At the r2SCAN level, SrRhSn [P4/nmm] shows a shortest Rh–Sn distance of 2.68 Å and a shortest Sr–Rh distance of 3.27 Å. At the r2SCAN level, tetragonal In₁₅Sc₄Y [P4/mmm, No. 123] shows an average QTAIM charge of Y of 1.45 e, an average QTAIM charge of Sc of 1.38 e and an average QTAIM charge of In of -0.46 e. At the r2SCAN + spin-orbit coupling level, monoclinic Na₂Zn₂(C₂O₄)₃·2H₂O [P2₁/c, No. 14] shows a r2SCAN-calculated gap including spin-orbit effects of 3.81 eV. At the r2SCAN level, monoclinic PdBaKF₆ [Cm, No. 8] shows a calculated Eg of 1.16 eV.